Simulation summary

Within r²SCAN, Sr2Cu2CoO2S2 (I4/mmm) is found to have a formation enthalpy of -1.6 eV per atom. Within r²SCAN+rVV10, a disordered solid solution of Nb$_{0.5}$Ta$_{0.5}$S$_{3}$ (P2$_{1}$/m) is found to have a formation enthalpy of -1.0 eV per atom. CaMgPt (Pnma) was studied in r²SCAN, where its formation enthalpy equals -0.9 eV per atom. CaIn$_{2}$O$_{4}$ (Fd$\bar{3}$m) was studied in r²SCAN, where its formation enthalpy equals -2.2 eV per atom.